Crystal  System  Functional  Remark  Result
the aqueous equilibrium [Ge(C4H4O6)(OH)3(H2O)]⁻ ⇌ [Ge(C4H3O6)(OH)3]²⁻ + H2O + H⁺  ligand, in any protonation state: L-tartrate  r2SCAN-D4/SMD//B3LYP-D4 with no outer waters and a literature proton hydration energy  the same calculation in ωB97M-V/SMD missed its lab check; the method's mean absolute error on like measurements is 4.0 log units  pKa value at 25 °C 1.7
the aqueous equilibrium [Ni(H2PO4)(H2O)5]⁺ ⇌ [Ni(HPO4)(H2O)5] + H⁺  ligand, in any protonation state: phosphate  ωB97M-V/C-PCM//B3LYP-D4 with no outer waters and a literature proton hydration energy  the same calculation in ωB97M-V/SMD missed its lab check  pKa value at 25 °C 4.1
the aqueous equilibrium [FeF3(H2O)3] ⇌ [FeF3(OH)(H2O)2]⁻ + H⁺  -  PBE0-D3(BJ)/SMD//B3LYP-D4 with no outer waters and a literature proton hydration energy  the same calculation in ωB97M-V/SMD missed its lab check; the method's mean absolute error on like measurements is 4.1 log units  pKa value at 25 °C 7.9
aqueous equilibrium C2H10N2²⁺ ⇌ C2H9N2⁺ + H⁺  ligand, in any protonation state: ethylenediamine  PBE0-D3(BJ)/SMD//B3LYP-D4 with no outer waters and a literature proton hydration energy  the same calculation in ωB97M-V/SMD missed its lab check; the method's mean absolute error on like measurements is 3.8 log units  pKa value at 25 °C 5.4
the aqueous equilibrium [Zn(H3SiO4)(H2O)5]⁺ ⇌ [Zn(H3SiO4)(OH)(H2O)4] + H⁺  ligand, in any protonation state: silicate  PBE0-D3(BJ)/SMD//B3LYP-D4 with no outer waters and a literature proton hydration energy  the same calculation in ωB97M-V/SMD missed its lab check; the method's mean absolute error on like measurements is 4.1 log units  pKa value at 25 °C 10.8
reaction [In(HO2)(H2O)5]²⁺ ⇌ [In(HO2)(OH)(H2O)4]⁺ + H⁺ in aqueous solution  ligand, in any protonation state: peroxide  ωB97M-V/SMD//B3LYP-D4 with 12 explicit outer waters  this method missed its lab check; the method's mean absolute error on like measurements is 1.6 log units  pKa value at 25 °C 4.5; ΔrG° at 25 °C 25.7 kJ mol⁻¹
ionization of [Rh(OH)3(H2O)3] in water to its conjugate base [Rh(OH)4(H2O)2]⁻ and H⁺  -  ωB97M-V/SMD//B3LYP-D4 with 12 explicit outer waters  this method missed its lab check; the method's mean absolute error on like measurements is 1.6 log units  pKa value at 25 °C 9.3; ΔrG° at 25 °C 53.2 kJ mol⁻¹
the aqueous equilibrium [PdCl3(H2O)]⁻ ⇌ [PdCl3(OH)]²⁻ + H⁺  -  r2SCAN-D4/SMD//B3LYP-D4 with 12 explicit outer waters  the same calculation in ωB97M-V/SMD missed its lab check; the method's mean absolute error on like measurements is 2.6 log units  pKa value at 25 °C 7.1